r2SCAN gives AsNbO5 [Pnma] a C11 of 214 GPa, a C12 of 75.3 GPa, a C13 of 83.2 GPa, a C22 of 201 GPa, a C23 of 82.5 GPa and a C33 of 159 GPa.
r2SCAN shifted to the HSE06 gap predicts that BaF11Ti2 [Ima2] has a long-wavelength index of refraction of 1.52, an optical permittivity ε_opt of 2.30, a RI at 589 nm of 1.54, an optical anisotropy Δn in the long-wavelength limit of 0.100, a birefringence value (Δn) at λ = 589 nm of 0.114 and an Abbe no. of 24.
r2SCAN gives MgSn3Sr2Zn4 [P-4m2] an average volume of strontium atoms by Bader partitioning of 20.4 Å³, an average volume of magnesium atoms by Bader partitioning of 8.7 Å³, an average volume of zinc atoms by Bader partitioning of 22.7 Å³ and an average volume of tin atoms by Bader partitioning of 32.3 Å³.
r2SCAN gives Au2Cu2Zn3 [R-3m] an intensity reflection coefficient at 450 nm of 50 %, an intensity reflection coefficient at 550 nm of 72 %, an intensity reflection coefficient at 633 nm of 84 % and an intensity reflection coefficient at 650 nm of 86 %.